First-principles data

formula & space group & theory & Dy 5d PDOS at E$_{F}$ (states/eV/Dy atom) & Re 5d PDOS at E$_{F}$ (states/eV/Re atom) & B 2p PDOS at E$_{F}$ (states/eV/B atom) \\
\hline
DyReB$_{4}$ & #55 & r2SCAN & 0.25 & 0.88 & 0.083 \\